Within r2SCAN+rVV10, Bi2Mn4O17 (bismuth manganese oxide) in P-1 is found to have a mass density of 4.54 g/cm3, a decomposition energy (negative if stable) of 249 meV/atom and a cohesion energy of 4.08 eV atom⁻¹.
Within r²SCAN, Ta7PtB8 (tantalum platinum boride) in Pmmn (element: Pt) is found to have a surface energy for the energetically favored orientation and termination of 2.34 J m-2, a work function ϕ of the energetically favoured termination of the easiest-to-form crystal face of 5.47 eV and a proportion of platinum on the lowest-energy crystal face as viewed from above of 78 %.
the Ta-Co-Be compound TaCo6Be in Fm-3m was studied in r²SCAN, where its highest magnetic moment on any atom equals 1.40 μB, its μ_0M equals 0.92 T, its spin polarization ratio at the Fermi energy (absolute value) equals 81 % and its lowest energy among non-FM spin configurations, referenced to FM equals 72 meV per magnetic atom.
The (100) surface of CaThBi2 in P4/mmm was studied in r²SCAN, where its surface energy σ equals 0.68 J m-2.
Within HSE06, CaGaAl3O7 (calcium gallium aluminum oxide) in C2 (carriers: electrons) is found to have a m_e* (HSE06, lightest direction) of 0.43 m_e, a HSE06 electron effective mass along the heaviest direction of 0.44 m_e, an assured DOS mass m_d* for electrons from HSE06 of 0.43 m_e, an electron complexity factor (HSE06) of 1, an assured HSE06 conduction-band complexity factor of 1 and a minimum vertical separation between the two lowest conduction bands near the CBM (HSE06) of 2.66 eV.
BaSiS3 in Pnma was studied in r²SCAN, where its bulk modulus B_0 equals 40 GPa.
Within r2SCAN+rVV10, CaMgMo6S8 in P1 is found to have an enthalpy of formation of -1.09 eV atom⁻¹.
Within r2SCAN+rVV10, CsHf8Nb8Si16Sb9Te7 in Cm is found to have an enthalpy of formation of -0.62 eV atom⁻¹.
Within r2SCAN+rVV10, a silver interstitial defect (Ag_i) in PbZn6In8Se20 (lead zinc indium selenide) in I-4 (remark: may include the filling of a band) is found to have a single-atom silver binding energy in the host of 0.11 eV.
Within r²SCAN, MnIr3 in P63/mmc is found to have a highest magnetic moment on any atom of 3.33 μB, a μ_0M of 0.00 T, a spin polarization ratio at the Fermi energy (absolute value) of 0.00 % and a lowest energy among non-FM spin configurations, referenced to FM of -98 meV per magnetic atom.
Within r2SCAN+rVV10, Sm3Hf(HO2)(SeO4)4(OH)4·3H2O in P1 is found to have a mass density of 4.61 g/cm3 and a decomposition energy (negative if stable) of 44 meV/atom.
Within r²SCAN, Cu2Si (copper silicide) in Immm is found to have a mass density of 7.20 g/cm3, a cohesion energy of 4.12 eV atom⁻¹ and a density of states at the Fermi level of 0.256 per eV per atom.
Within r²SCAN, Sc2Al2S2F7 in I4/mmm is found to have a mass density of 3.09 g/cm3, a decomposition energy (negative if stable) of 25 meV/atom, a cohesion energy of 5.52 eV atom⁻¹ and a density of states at the Fermi level of 0.16 per eV per atom.
La2AlVO6 (lanthanum aluminum vanadium oxide) in C2/m was studied in HSE06, where its calculated minimum direct band gap equals 2.84 eV, its mass density equals 6.56 g/cm3 and its decomposition energy (negative if stable) equals 10 meV/atom.
a (100)-oriented half-Heusler HfNiSn surface (no spin) was studied in r²SCAN, where its surface energy σ equals 2.08 J m-2.
Within r²SCAN, a neutral vacancy on the oxygen sublattice (V_O) in BeScAlO4 (beryllium scandium aluminum oxide) in Pnma (O-rich) is found to have a ΔE_f of 7.32 eV.
ScV2O4 (scandium vanadium oxide) in I4_1/amd was studied in r²SCAN, where its mass density equals 4.45 g/cm3, its decomposition energy (negative if stable) equals 34 meV/atom, its cohesion energy equals 6.48 eV atom⁻¹ and its density of states at the Fermi level equals 0.15 per eV per atom.
The (10-11) surface of LiSbTe2 in P-3m1 was studied in r2SCAN+rVV10, where its VBM depth below vacuum equals 4.72 eV.
Within r²SCAN, the La-Mn-Ni compound La2Mn2Ni15 in R-3m is found to have a bulk modulus B_0 of 148 GPa.
Within RPBE, the (116) surface of Ga2SnBi2 in I4/mmm (remark: relaxed again to a volume 9% larger than its try's) is found to have a DFT (RPBE) adsorption energy for H* of 0.36 eV, an energy of adsorption of OH (GGA-RPBE) of -0.02 eV and a DFT-RPBE adsorption energy of atomic hydrogen minus that of OH of 0.39 eV.
Sc3SbAs in P4/nmm was studied in GGA-PBEsol, where its enthalpy of formation equals -0.99 eV atom⁻¹.
Within r²SCAN, Ca2Ta3N6 (calcium tantalum nitride) in P-31m is found to have an enthalpy of formation of -1.22 eV atom⁻¹.
CuTe in P3m1 was studied in r2SCAN+D4, where its enthalpy of formation equals -0.01 eV atom⁻¹. Experimentally, CuTe (Pmmn) has a formation enthalpy of -6 kcal/mol (298 K).
Mg4InSbTe4 in Cm was studied in HSE06, where its enthalpy of formation equals -0.83 eV atom⁻¹.